DFT results

Calculations on hydrogen interstitial migration in Ru [P6_3/mmc] (no tunneling, in the fastest direction, along [001], under 1 bar of H2, as if the solution stayed dilute and no compound formed) with RPBE + harmonic transition-state theory on rescaled r²SCAN geometries and vibrations (remark: the same calculation in r2SCAN missed its lab check on activation energies) yield a log₁₀ of the permeability Φ (atoms m⁻¹ s⁻¹) at 100 °C of 6.3, a log₁₀ of the permeability Φ (atoms m⁻¹ s⁻¹) at 400 °C of 12.1 and a log₁₀ of the permeability Φ (atoms m⁻¹ s⁻¹) at 800 °C of 14.7. With PBEsol + harmonic transition-state theory on rescaled r²SCAN geometries and vibrations, we obtain for chlorine interstitial migration in Pd [Fm-3m] (under 1 bar of Cl2, as if the solution stayed dilute and no compound formed) (remark: not checked against measurements; run without spin, though r2SCAN would give the crystal moments) a log₁₀ of the permeability Φ (atoms m⁻¹ s⁻¹) at 100 °C of -35.2, a log₁₀ of the permeability Φ (atoms m⁻¹ s⁻¹) at 400 °C of -11.6 and a log₁₀ of the permeability Φ (atoms m⁻¹ s⁻¹) at 800 °C of -0.6. With PBEsol + harmonic transition-state theory on rescaled r²SCAN geometries and vibrations, we obtain for nitrogen interstitial migration in Pt [Fm-3m] (under 1 bar each of NH3 and H2, as if the solution stayed dilute and no compound formed) (remark: the same calculation in r2SCAN missed its lab check on diffusivities; run without spin, though r2SCAN would give the crystal moments) a log₁₀ of the permeability Φ (atoms m⁻¹ s⁻¹) at 100 °C of -39.2, a log₁₀ of the permeability Φ (atoms m⁻¹ s⁻¹) at 400 °C of -11.1 and a log₁₀ of the permeability Φ (atoms m⁻¹ s⁻¹) at 800 °C of 2.2. Calculations on F migration by the interstitial mechanism in TiSi [Pnma] (in the fastest direction, along [010], under 1 bar of F2, as if the solution stayed dilute and no compound formed) with r²SCAN + harmonic transition-state theory (remark: not checked against measurements) yield a log₁₀ of the permeability Φ (atoms m⁻¹ s⁻¹) at 800 °C of 16.6. Calculations on P migration by the interstitial mechanism in NiSi [Pnma] (at rest P takes a site of Ni and pushes that atom out, in the fastest direction, along [010], under 1 bar each of PH3 and H2, as if the solution stayed dilute and no compound formed) with r²SCAN + harmonic transition-state theory (remark: not checked against measurements; one saddle of the network is mostly a move of host atoms, with an assumed prefactor; reaching this path from the most stable site may cost more) yield a log₁₀ of the permeability Φ (atoms m⁻¹ s⁻¹) at 100 °C of -36.0, a log₁₀ of the permeability Φ (atoms m⁻¹ s⁻¹) at 400 °C of -9.9 and a log₁₀ of the permeability Φ (atoms m⁻¹ s⁻¹) at 800 °C of 2.4. With r²SCAN + harmonic transition-state theory, we obtain for helium interstitial migration in W [Im-3m] (under 1 bar of He, as if the solution stayed dilute and no compound formed) (remark: not checked against measurements; rough, as the barrier is comparable to kT) a log₁₀ of the permeability Φ (atoms m⁻¹ s⁻¹) at 100 °C of -72.8, a log₁₀ of the permeability Φ (atoms m⁻¹ s⁻¹) at 400 °C of -33.1 and a log₁₀ of the permeability Φ (atoms m⁻¹ s⁻¹) at 800 °C of -14.7. Calculations on N migration by the interstitial mechanism in Fe [Im-3m] (ferromagnetic, under 1 bar of N2, as if the solution stayed dilute and no compound formed) with r²SCAN + harmonic transition-state theory on rescaled RPBE geometries and vibrations (remark: the same calculation in RPBE missed its lab check on diffusivities; this functional tends to overestimate metals' moments; beyond the dilute limit, so only a formal value) yield a log₁₀ of the permeability Φ (atoms m⁻¹ s⁻¹) at 100 °C of 9.3 and a log₁₀ of the permeability Φ (atoms m⁻¹ s⁻¹) at 400 °C of 13.2. Calculations on hydrogen interstitial migration in Hf [P6_3/mmc] (no tunneling, in the fastest direction, nearly isotropic, under 1 bar of H2, as if the solution stayed dilute and no compound formed) with PBEsol + harmonic transition-state theory on rescaled r²SCAN geometries and vibrations (remark: the same calculation in r2SCAN missed its lab check on activation energies; beyond the dilute limit, so only a formal value) yield a log₁₀ of the permeability Φ (atoms m⁻¹ s⁻¹) at 100 °C of 18.5, a log₁₀ of the permeability Φ (atoms m⁻¹ s⁻¹) at 400 °C of 18.9 and a log₁₀ of the permeability Φ (atoms m⁻¹ s⁻¹) at 800 °C of 19.2. Calculations on hydrogen interstitial migration in WC [P-6m2] (no tunneling, in the fastest direction, along [001], under 1 bar of H2, as if the solution stayed dilute and no compound formed) with r²SCAN+rVV10 + harmonic transition-state theory on rescaled r²SCAN geometries and vibrations (remark: not checked against measurements) yield a log₁₀ of the permeability Φ (atoms m⁻¹ s⁻¹) at 100 °C of 2.5, a log₁₀ of the permeability Φ (atoms m⁻¹ s⁻¹) at 400 °C of 10.3 and a log₁₀ of the permeability Φ (atoms m⁻¹ s⁻¹) at 800 °C of 13.9. With PBEsol + harmonic transition-state theory on rescaled r²SCAN geometries and vibrations, we obtain for F migration by the interstitial mechanism in Ni3Al [Pm-3m] (under 1 bar each of HF and H2, as if the solution stayed dilute and no compound formed) (remark: not checked against measurements; run without spin, though r2SCAN would give the crystal moments) a log₁₀ of the permeability Φ (atoms m⁻¹ s⁻¹) at 100 °C of -38.3, a log₁₀ of the permeability Φ (atoms m⁻¹ s⁻¹) at 400 °C of -13.4 and a log₁₀ of the permeability Φ (atoms m⁻¹ s⁻¹) at 800 °C of -1.8. With RPBE + harmonic transition-state theory on rescaled r²SCAN geometries and vibrations, we obtain for P migration by the interstitial mechanism in Ir [Fm-3m] (under 1 bar of P2, as if the solution stayed dilute and no compound formed) (remark: not checked against measurements; the small cell strains the interstitial, raising its energy; the small cell strains the saddle, raising its energy) a log₁₀ of the permeability Φ (atoms m⁻¹ s⁻¹) at 100 °C of -43.9, a log₁₀ of the permeability Φ (atoms m⁻¹ s⁻¹) at 400 °C of -16.5 and a log₁₀ of the permeability Φ (atoms m⁻¹ s⁻¹) at 800 °C of -3.8. Calculations on oxygen interstitial migration in TaN [P-6m2] (in the fastest direction, along [001], under 1 bar each of H2O and H2, as if the solution stayed dilute and no compound formed) with r²SCAN + harmonic transition-state theory (remark: not checked against measurements; a lower path may have been missed) yield a log₁₀ of the permeability Φ (atoms m⁻¹ s⁻¹) at 100 °C of -69.7, a log₁₀ of the permeability Φ (atoms m⁻¹ s⁻¹) at 400 °C of -29.6 and a log₁₀ of the permeability Φ (atoms m⁻¹ s⁻¹) at 800 °C of -10.9. Calculations on oxygen interstitial migration in Pd2Si [P-62m] (in the fastest direction, along [001], under 1 bar each of H2O and H2, as if the solution stayed dilute and no compound formed) with RPBE + harmonic transition-state theory on rescaled r²SCAN geometries and vibrations (remark: not checked against measurements; one saddle of the network is mostly a move of host atoms, with an assumed prefactor; reaching this path from the most stable site may cost more) yield a log₁₀ of the permeability Φ (atoms m⁻¹ s⁻¹) at 100 °C of -20.0, a log₁₀ of the permeability Φ (atoms m⁻¹ s⁻¹) at 400 °C of -1.9 and a log₁₀ of the permeability Φ (atoms m⁻¹ s⁻¹) at 800 °C of 6.7. Calculations on fluorine interstitial migration in TaC [Fm-3m] (at rest F takes a site of C and pushes that atom out, under 1 bar each of HF and H2, as if the solution stayed dilute and no compound formed) with r²SCAN+rVV10 + harmonic transition-state theory on rescaled r²SCAN geometries and vibrations (remark: not checked against measurements; one saddle of the network is mostly a move of host atoms, with an assumed prefactor) yield a log₁₀ of the permeability Φ (atoms m⁻¹ s⁻¹) at 100 °C of -70.7, a log₁₀ of the permeability Φ (atoms m⁻¹ s⁻¹) at 400 °C of -31.4 and a log₁₀ of the permeability Φ (atoms m⁻¹ s⁻¹) at 800 °C of -13.1. With RPBE + harmonic transition-state theory on rescaled r²SCAN geometries and vibrations, we obtain for sulfur interstitial migration in Cu [Fm-3m] (under 1 bar each of H2S and H2, as if the solution stayed dilute and no compound formed) (remark: not checked against measurements; the small cell strains the saddle, raising its energy) a log₁₀ of the permeability Φ (atoms m⁻¹ s⁻¹) at 100 °C of -24.3, a log₁₀ of the permeability Φ (atoms m⁻¹ s⁻¹) at 400 °C of -4.4 and a log₁₀ of the permeability Φ (atoms m⁻¹ s⁻¹) at 800 °C of 5.0. With RPBE + harmonic transition-state theory on rescaled r²SCAN geometries and vibrations, we obtain for phosphorus interstitial migration in RuAl [Pm-3m] (under 1 bar each of PH3 and H2, as if the solution stayed dilute and no compound formed) (remark: not checked against measurements) a log₁₀ of the permeability Φ (atoms m⁻¹ s⁻¹) at 100 °C of -18.9, a log₁₀ of the permeability Φ (atoms m⁻¹ s⁻¹) at 400 °C of -0.3 and a log₁₀ of the permeability Φ (atoms m⁻¹ s⁻¹) at 800 °C of 8.5. Calculations on fluorine interstitial migration in Ta2N [P-31m] (in the fastest direction, within the (001) plane, under 1 bar each of HF and H2, as if the solution stayed dilute and no compound formed) with RPBE + harmonic transition-state theory on rescaled r²SCAN geometries and vibrations (remark: not checked against measurements; reaching this path from the most stable site may cost more) yield a log₁₀ of the permeability Φ (atoms m⁻¹ s⁻¹) at 100 °C of -33.5, a log₁₀ of the permeability Φ (atoms m⁻¹ s⁻¹) at 400 °C of -10.9 and a log₁₀ of the permeability Φ (atoms m⁻¹ s⁻¹) at 800 °C of -0.4. With PBEsol + harmonic transition-state theory on rescaled r²SCAN geometries and vibrations, we obtain for nitrogen interstitial migration in Ni3Si [Pm-3m] (under 1 bar of N2, as if the solution stayed dilute and no compound formed) (remark: not checked against measurements; reaching this path from the most stable site may cost more) a log₁₀ of the permeability Φ (atoms m⁻¹ s⁻¹) at 100 °C of -22.5, a log₁₀ of the permeability Φ (atoms m⁻¹ s⁻¹) at 400 °C of -4.4 and a log₁₀ of the permeability Φ (atoms m⁻¹ s⁻¹) at 800 °C of 4.0. Calculations on fluorine interstitial migration in Al3Sc [Pm-3m] (under 1 bar of F2, as if the solution stayed dilute and no compound formed) with PBEsol + harmonic transition-state theory on rescaled r²SCAN geometries and vibrations (remark: not checked against measurements; beyond the dilute limit, so only a formal value) yield a log₁₀ of the permeability Φ (atoms m⁻¹ s⁻¹) at 100 °C of 37.1, a log₁₀ of the permeability Φ (atoms m⁻¹ s⁻¹) at 400 °C of 28.9 and a log₁₀ of the permeability Φ (atoms m⁻¹ s⁻¹) at 800 °C of 25.1. With RPBE + harmonic transition-state theory, we obtain for N migration by the interstitial mechanism in Co [Fm-3m] (ferromagnetic, under 1 bar of N2, as if the solution stayed dilute and no compound formed) (remark: this method missed its lab check on diffusivities) a log₁₀ of the permeability Φ (atoms m⁻¹ s⁻¹) at 100 °C of -11.1, a log₁₀ of the permeability Φ (atoms m⁻¹ s⁻¹) at 400 °C of 1.9 and a log₁₀ of the permeability Φ (atoms m⁻¹ s⁻¹) at 800 °C of 8.1. With PBEsol + harmonic transition-state theory on rescaled r²SCAN geometries and vibrations, we obtain for fluorine interstitial migration in TiAl3 [I4/mmm] (in the fastest direction, within the (001) plane, under 1 bar each of HF and H2, as if the solution stayed dilute and no compound formed) (remark: not checked against measurements) a log₁₀ of the permeability Φ (atoms m⁻¹ s⁻¹) at 100 °C of -4.6, a log₁₀ of the permeability Φ (atoms m⁻¹ s⁻¹) at 400 °C of 5.4 and a log₁₀ of the permeability Φ (atoms m⁻¹ s⁻¹) at 800 °C of 10.1. With RPBE + harmonic transition-state theory on rescaled r²SCAN geometries and vibrations, we obtain for phosphorus interstitial migration in TiSi2 [Fddd] (at rest P takes a site of Si and pushes that atom out, with a the shortest axis and c the longest, in the fastest direction, along [100], under 1 bar of P2, as if the solution stayed dilute and no compound formed) (remark: not checked against measurements; a lower, broken-up form of the interstitial isn't counted; one saddle of the network is mostly a move of host atoms, with an assumed prefactor; an unconverged hop may be higher) a log₁₀ of the permeability Φ (atoms m⁻¹ s⁻¹) at 100 °C of -7.2, a log₁₀ of the permeability Φ (atoms m⁻¹ s⁻¹) at 400 °C of 3.4 and a log₁₀ of the permeability Φ (atoms m⁻¹ s⁻¹) at 800 °C of 8.4. Calculations on chlorine interstitial migration in Ru2Al3 [I4/mmm] (in the fastest direction, within the (001) plane, under 1 bar each of HCl and H2, as if the solution stayed dilute and no compound formed) with RPBE + harmonic transition-state theory on rescaled r²SCAN geometries and vibrations (remark: not checked against measurements; reaching this path from the most stable site may cost more) yield a log₁₀ of the permeability Φ (atoms m⁻¹ s⁻¹) at 100 °C of -75.2, a log₁₀ of the permeability Φ (atoms m⁻¹ s⁻¹) at 400 °C of -34.2 and a log₁₀ of the permeability Φ (atoms m⁻¹ s⁻¹) at 800 °C of -15.2. Calculations on oxygen interstitial migration in Zr [P6_3/mmc] (in the fastest direction, nearly isotropic, under 1 bar each of H2O and H2, as if the solution stayed dilute and no compound formed) with r²SCAN+rVV10 + harmonic transition-state theory on rescaled r²SCAN geometries and vibrations (remark: the same calculation in r2SCAN missed its lab check on diffusivities; beyond the dilute limit, so only a formal value) yield a log₁₀ of the permeability Φ (atoms m⁻¹ s⁻¹) at 100 °C of 44.5, a log₁₀ of the permeability Φ (atoms m⁻¹ s⁻¹) at 400 °C of 33.8 and a log₁₀ of the permeability Φ (atoms m⁻¹ s⁻¹) at 800 °C of 29.0. Calculations on oxygen interstitial migration in Ti [P6_3/mmc] (in the fastest direction, nearly isotropic, under 1 bar of O2, as if the solution stayed dilute and no compound formed) with r²SCAN+rVV10 + harmonic transition-state theory on rescaled r²SCAN geometries and vibrations (remark: the same calculation in r2SCAN missed its lab check on diffusivities; beyond the dilute limit, so only a formal value) yield a log₁₀ of the permeability Φ (atoms m⁻¹ s⁻¹) at 100 °C of 70.2, a log₁₀ of the permeability Φ (atoms m⁻¹ s⁻¹) at 400 °C of 46.9 and a log₁₀ of the permeability Φ (atoms m⁻¹ s⁻¹) at 800 °C of 36.2. Calculations on fluorine interstitial migration in Mo3Al [Pm-3n] (under 1 bar each of HF and H2, as if the solution stayed dilute and no compound formed) with RPBE + harmonic transition-state theory on rescaled r²SCAN geometries and vibrations (remark: not checked against measurements) yield a log₁₀ of the permeability Φ (atoms m⁻¹ s⁻¹) at 100 °C of -43.6, a log₁₀ of the permeability Φ (atoms m⁻¹ s⁻¹) at 400 °C of -16.3 and a log₁₀ of the permeability Φ (atoms m⁻¹ s⁻¹) at 800 °C of -3.6. Calculations on hydrogen interstitial migration in V [Im-3m] (no tunneling, under 1 bar of H2, as if the solution stayed dilute and no compound formed) with r²SCAN + harmonic transition-state theory (remark: this method missed its lab check on activation energies; run without spin, though r2SCAN would give the crystal moments; rough, as the barrier is comparable to kT; beyond the dilute limit, so only a formal value) yield a log₁₀ of the permeability Φ (atoms m⁻¹ s⁻¹) at 100 °C of 23.7, a log₁₀ of the permeability Φ (atoms m⁻¹ s⁻¹) at 400 °C of 21.7 and a log₁₀ of the permeability Φ (atoms m⁻¹ s⁻¹) at 800 °C of 20.8. With r²SCAN + harmonic transition-state theory, we obtain for oxygen interstitial migration in RuSi [Pm-3m] (under 1 bar each of H2O and H2, as if the solution stayed dilute and no compound formed) (remark: not checked against measurements; reaching this path from the most stable site may cost more) a log₁₀ of the permeability Φ (atoms m⁻¹ s⁻¹) at 100 °C of -41.0, a log₁₀ of the permeability Φ (atoms m⁻¹ s⁻¹) at 400 °C of -13.6 and a log₁₀ of the permeability Φ (atoms m⁻¹ s⁻¹) at 800 °C of -0.7. With r²SCAN + harmonic transition-state theory, we obtain for phosphorus interstitial migration in TiAl [P4/mmm] (in the fastest direction, along [001], under 1 bar of P2, as if the solution stayed dilute and no compound formed) (remark: not checked against measurements; run without spin, though r2SCAN would give the crystal moments) a log₁₀ of the permeability Φ (atoms m⁻¹ s⁻¹) at 100 °C of -5.3, a log₁₀ of the permeability Φ (atoms m⁻¹ s⁻¹) at 400 °C of 5.2 and a log₁₀ of the permeability Φ (atoms m⁻¹ s⁻¹) at 800 °C of 10.1. With PBEsol + harmonic transition-state theory on rescaled r²SCAN geometries and vibrations, we obtain for Br migration by the interstitial mechanism in Rh [Fm-3m] (under 1 bar of Br2, as if the solution stayed dilute and no compound formed) (remark: not checked against measurements; the small cell strains the interstitial, raising its energy; the small cell strains the saddle, raising its energy) a log₁₀ of the permeability Φ (atoms m⁻¹ s⁻¹) at 100 °C of -98.3, a log₁₀ of the permeability Φ (atoms m⁻¹ s⁻¹) at 400 °C of -46.5 and a log₁₀ of the permeability Φ (atoms m⁻¹ s⁻¹) at 800 °C of -22.5. With r²SCAN+rVV10 + harmonic transition-state theory on rescaled r²SCAN geometries and vibrations, we obtain for argon interstitial migration in NiAl [Pm-3m] (under 1 bar of Ar, as if the solution stayed dilute and no compound formed) (remark: not checked against measurements; the small cell strains the interstitial, raising its energy; the small cell strains the saddle, raising its energy) a log₁₀ of the permeability Φ (atoms m⁻¹ s⁻¹) at 100 °C of -145.1, a log₁₀ of the permeability Φ (atoms m⁻¹ s⁻¹) at 400 °C of -73.5 and a log₁₀ of the permeability Φ (atoms m⁻¹ s⁻¹) at 800 °C of -40.3. With PBEsol + harmonic transition-state theory on rescaled r²SCAN geometries and vibrations, we obtain for phosphorus interstitial migration in CuAl2 [I4/mcm] (in the fastest direction, along [001], under 1 bar each of PH3 and H2, as if the solution stayed dilute and no compound formed) (remark: not checked against measurements) a log₁₀ of the permeability Φ (atoms m⁻¹ s⁻¹) at 100 °C of 5.4, a log₁₀ of the permeability Φ (atoms m⁻¹ s⁻¹) at 400 °C of 13.3 and a log₁₀ of the permeability Φ (atoms m⁻¹ s⁻¹) at 800 °C of 17.1.